According to PBE, YNaK2F6 double perovskite has a magnetic moment of 0.0 μB per atom. According to r²SCAN, trigonal RhLiSe2 (#156) has a magnetic moment of 0.0 μB per atom. At the r²SCAN level, Li2In (Cmcm) shows a magnetic moment of 0.0 μB per atom. At the PBE level, orthorhombic FeMn5P3 (#40) shows a magnetic moment of 0.4 μB per atom. At the r²SCAN+D4 level, tetragonal HgO (#91) shows a magnetic moment of 0.0 μB per atom. According to PBE, full-Heusler SnZrRu2 has a magnetic moment of 0.0 μB per atom. At the r²SCAN level, orthorhombic CuSrN (#63) shows a magnetic moment of 0.0 μB per atom. According to r²SCAN, orthorhombic AuSrBaCl2F3 (#67) has a magnetic moment of 0.0 μB per atom. According to r²SCAN, orthorhombic NiTeO3 (#62) has a magnetic moment of 0.0 μB per atom. At the r²SCAN level, rhombohedral HfFe3Ba4O12 (#160) (remark: the magnetic order is undecided) shows a magnetic moment of 0.1 μB per atom. According to r²SCAN, tetragonal VZrGe (#129) has a magnetic moment of 0.0 μB per atom. According to r²SCAN+D4, monoclinic NH3S2O2 (#8) has a magnetic moment of 0.0 μB per atom.